Computed values

LaTi2PdAu (space group I4mm) | HSE06 | formation enthalpy: -0.40 eV per atom
Ti3Mo3RhCu (space group R3) | HSE06 | formation enthalpy: -0.18 eV per atom
Co3In2B2 (space group Cmmm) | PET-OMat-S (machine-learned potential) | formation enthalpy: -0.02 eV per atom
Ta6CN5 (space group P-31m) | r2SCAN | formation enthalpy: -1.16 eV per atom
Ir3PtSi4 (space group P4/mmm) | rVV10 (remark: doubtful: it includes the strain energy of another functional's geometry) | formation enthalpy: -0.12 eV per atom
K2NaAuF6 (space group Fm-3m) | SevenNet-0 (machine-learned potential) | formation enthalpy: -2.08 eV per atom
VCr3 (space group Fm-3m) | vdW-DF-cx (remark: doubtful: it includes the strain energy of another functional's geometry) | formation enthalpy: -0.07 eV per atom
MgV2S5O (space group Cm) | r2SCAN | formation enthalpy: -1.13 eV per atom